Simulation summary

Pt<sub>C</sub> in ditungsten carbide (P-31m) (the lowest of the inequivalent sites, rich limits set by the pure elements or spontaneous vacancies, ignoring other compounds) was studied in RPBE on r2SCAN geometries (remark: not checked against measurements), where its solution energy of Pt under W-rich conditions, relative to bulk Pt equals 4.56 eV and its solution energy of Pt under C-rich conditions, relative to bulk Pt equals 4.66 eV.
Ir<sub>Pd</sub> in palladium silicide (P-62m) (the lowest of the inequivalent sites, rich limits set by the pure elements or spontaneous vacancies, ignoring other compounds) was studied in optB86b-vdW on r2SCAN geometries (remark: not checked against measurements), where its solution energy of Ir under Pd-rich conditions, relative to bulk Ir equals 0.32 eV and its solution energy of Ir under Si-rich conditions, relative to bulk Ir equals -0.69 eV.